Simulation summary

Al<sub>2</sub>GaAsSb<sub>2</sub> [P3m1, trigonal], (11-20) facet, 8.6 Å film / PBEsol (remark: doubtful: it includes the strain energy of another functional's geometry) / surface energy 0.63 J/m2
D022-Ga<sub>3</sub>Ti, neutral titanium on the gallium site (Ti<sub>Ga</sub>) (site 2 of 2), 36-atom cell / PBEsol / density of states within about 0.4 eV of the Fermi level 0.403 states/eV per atom